DFT results

[DFT (PBEsol)] EuLaPd2Sb2 (P-3m1): net magnetic moment μ = 1.1 μ_B/atom
[r²SCAN+D3(BJ)-ATM] tetragonal SiS2: mean high-frequency relative permittivity = 4.956, orientationally averaged refractive index in the long-wavelength limit = 2.226, birefringence (n_e − n_o) = 0.028